Calculated properties

At the PBE level, CsTl4I5 (C2/m) shows a magnetic moment of 0.0 μB/atom. At the r²SCAN level, LaEuZr2N4 (R-3m) shows a magnetic moment of 0.0 μB/atom. According to r²SCAN, Mg2InO2(BO3) (Pm) has a magnetic moment of 0.0 μB/atom. According to r2SCAN+rVV10, Mg3TeSeS (P2_1) has a magnetic moment of 0.0 μB/atom. According to r2SCAN+rVV10, Sr(H2PO4)2·H2O (P-1) has a magnetic moment of 0.0 μB/atom. According to r2SCAN+U, Sr5Mn2O9 (Cm) has a magnetic moment of 0.0 μB/atom. According to PBE, NaCdAs (Pnma) has a magnetic moment of 0.0 μB/atom. At the HSE06 level, NaSrBiF6 (P3) shows a magnetic moment of 0.0 μB/atom. At the r²SCAN level, Hf3Pb (Pm-3m) shows a magnetic moment of 0.0 μB/atom. At the vdW-DF-cx level, palladium ditelluride (P-3m1) shows a magnetic moment of 0.0 μB/atom. At the r²SCAN level, Zr5NbSn2 (P-4m2) (remark: the magnetic order is undecided) shows a magnetic moment of 0.3 μB/atom. According to HSEsol, α-germanium telluride (R3m) has a magnetic moment of 0.0 μB/atom.